NiCr2O7 (Pnma) was studied in r2SCAN+U (remark: the magnetic order is undecided), where its magnetic moment equals 0.2 μB per atom.
Within r2SCAN, FeTaN2 (P63/mmc) is found to have a magnetic moment of 0.0 μB per atom.